Calculated properties

We ran RPA+ on HSE06's orbitals on a Schottky pair in KI (rock-salt) and found that its formation energy with the defects far apart and fully ionised is 2.15 eV. We ran r2SCAN meta-GGA on a Schottky pair in NaF (rock-salt) and found that its formation energy with the defects far apart and fully ionised is 3.05 eV. When a neutral V_O center in zinc oxide (charge state 0) is calculated with RPA+ on HSE06's orbitals (remark: this method missed its lab check), the E_f relative to half a free O2 molecule is 4.45 eV.